{"compound": "orthorhombic MgCdZr2Zn2", "space_group": "Imma", "method": "DFT-LDA", "remark": "doubtful: it includes the strain energy of another functional's geometry", "enthalpy of mixing ΔH_mix from the P4/nmm end members MgZrZn and CdZrZn [meV atom⁻¹]": -32.17}